Simulation summary

Task: estimate the r2SCAN+rVV10 result for Cs2SiTeS2 [C2/m].
Answer: nearest neighbours (Si–S) 2.07 Å, nearest neighbours (Si–Te) 2.47 Å and nearest neighbours (Cs–S) 3.47 Å

Q: What does r2SCAN+rVV10 give for C$_{10}$H$_{16}$ [P-42$_1$c, #114]?
A: The nearest neighbours (C–H) is 1.10 Å.

Task: estimate the r2SCAN result for Ga$_5$Rh$_6$Co [Immm, #71].
Answer: nearest neighbours (Rh–Ga) 2.54 Å and nearest neighbours (Co–Rh) 2.61 Å

Task: estimate the r2SCAN+rVV10 result for InNaGeTe$_4$ [I-4, #82].
Answer: nearest neighbours (Ge–Te) 2.59 Å, nearest neighbours (In–Te) 2.82 Å and nearest neighbours (Na–Te) 3.12 Å

Q: What does r2SCAN+rVV10 give for RhAsCl$_2$ [P3m1, #156]?
A: The nearest neighbours (As–Cl) is 2.15 Å, the nearest neighbours (Rh–As) is 2.35 Å and the nearest neighbours (Rh–Cl) is 2.57 Å.

Task: estimate the r2SCAN result for SnGaIn$_4$ [C2/m, #12].
Answer: nearest neighbours (Ga–Ga) 2.53 Å, nearest neighbours (In–Ga) 2.80 Å and nearest neighbours (In–Sn) 2.97 Å

Task: estimate the r2SCAN+U+rVV10 result for CrPbNaCl$_6$ [P-31c, #163].
Answer: nearest neighbours (Cr–Cl) 2.37 Å, nearest neighbours (Na–Cl) 2.82 Å and nearest neighbours (Pb–Cl) 2.87 Å

Q: What does r2SCAN give for Mo2CoNi [Pmm2]?
A: The nearest neighbours (Mo–Ni) is 2.59 Å and the nearest neighbours (Mo–Co) is 2.60 Å.

Q: What does r2SCAN give for ZnPt$_2$Pd$_8$ [C2/m, #12]?
A: The nearest neighbours (Pd–Pd) is 2.70 Å, the nearest neighbours (Pd–Zn) is 2.71 Å and the nearest neighbours (Pt–Pt) is 2.75 Å.

Q: What does r2SCAN give for AlGa$_4$Mn [I4/mcm, #140]?
A: The nearest neighbours (Mn–Al) is 2.46 Å and the nearest neighbours (Mn–Ga) is 2.62 Å.

Task: estimate the r2SCAN+rVV10 result for PaBa$_2$Se$_2$S$_2$ [I4/mmm, #139].
Answer: nearest neighbours (Pa–S) 2.61 Å, nearest neighbours (Pa–Se) 2.79 Å and nearest neighbours (Ba–Se) 3.19 Å

Task: estimate the r2SCAN+U result for Pu$_2$HBr$_3$ [C2/m, #12].
Answer: nearest neighbours (Pu–H) 2.44 Å and nearest neighbours (Pu–Br) 2.97 Å

Task: estimate the r2SCAN result for PrLi$_3$Sb$_2$ [P-3m1, #164].
Answer: nearest neighbours (Li–Sb) 2.76 Å, nearest neighbours (Li–Li) 2.87 Å and nearest neighbours (Pr–Sb) 3.27 Å

Q: What does r2SCAN give for Ag$_2$PdSc [F-43m, #216]?
A: The nearest neighbours (Pd–Ag) is 2.83 Å, the nearest neighbours (Sc–Ag) is 2.83 Å and the nearest neighbours (Sc–Pd) is 2.83 Å.

Q: What does r2SCAN+rVV10 give for AuCsI$_2$Br$_2$ [P2$_1$/c, #14]?
A: The nearest neighbours (Au–Br) is 2.46 Å, the nearest neighbours (Au–I) is 2.66 Å and the nearest neighbours (Cs–Br) is 3.63 Å.

Q: What does r2SCAN give for AlMn$_6$Si [P4/mmm, #123]?
A: The nearest neighbours (Mn–Al) is 2.61 Å, the nearest neighbours (Mn–Mn) is 2.61 Å and the nearest neighbours (Mn–Si) is 2.61 Å.